Simulation summary

β-Ga2O3 (C2/m), (110) surface, 9.0 Å film by PBEsol (remark: doubtful: the cells may differ in a second way, such as a distortion that only some of them made, so their differences needn't come from the stated change) → electron affinity 5.11 eV [expt.: Ga2O3 (C2/m): electron affinity = 4 eV]
B1 potassium iodide, (001) surface plane, 14.0 Å thick layer by LDA → electron affinity 1.92 eV [expt.: KI (Fm-3m): electron affinity = 1.1 eV]
CuSi2N3 (Cmc21), (110) surface, 14.2 Å film by r2SCAN → electron affinity 2.22 eV
9R-ZnS (R3m), (11-20) surface, 7.5 Å film by LDA → electron affinity 3.67 eV [expt.: ZnS (zincblende, F-43m): electron affinity = 3.9 eV]